DFT results

Crystal, Symmetry, System, Theory, Remark, Result, observed
ZrSi2, Cmcm, "(131) surface, outer planes as cut: Si/Zr/Si2/ZrSi at depths of 0.0/0.1/0.2/0.4 Å, axes: 3.7 × 14.8 × 3.7 Å", RPBE//rev-vdW-DF2, not checked against measurements, workfunction 4.1 eV, ZrSi2 (Cmcm): work function = 3.9 eV (approximate mid-value of reported values)
amorphous phase of In-Ga-Zn-O with 2:1:2 cation stoichiometry, -, "O atom (bonded to 2 In, 1 Ga and 1 Zn; 3.84 Å from the defect) at interstitial H (charge +1; as a hydroxyl; nearest metals Zn at 2.5 Å, Zn at 2.6 Å, In at 2.8 Å, Zn at 2.9 Å and Zn at 3.0 Å)", HSE06 on r2SCAN geometries, such values missed their lab check; a learned potential made the glass, C_Q(¹⁷O) -2.05 MHz, -